Calculated properties

| compound | system | theory | remark | peak cross-section of the O K-edge absorption (1st of 2 peaks) [Mb] | peak cross-section of the O K-edge absorption (2nd of 2 peaks) [Mb] |
|---|---|---|---|---|---|
| amorphous InGaZnO4 of low density (5.53 g/cm³) | O atom (neighbours Ga at 1.88 Å (which has 4 O), Ga at 1.95 Å (4 O), Zn at 2.06 Å (4 O), Zn at 2.23 Å (5 O)), defect-free, quenched sample 2, 1 eV broadening, energy scale calibrated to ZnO's measured peak | LAK with a full core hole on r2SCAN geometries | not checked against measurements; a learned potential made the glass | 1.63 | 0.75 |